Computed values

rutile SnO2 in P42/mnm, tetragonal, vacant Sn site, -1 charge state, S = 1/2, symmetry close to C1 by HSE06 (remark: the state is in doubt) → net spin on all the O atoms 1.00 electrons, net spin on all the Sn atoms -0.01 electrons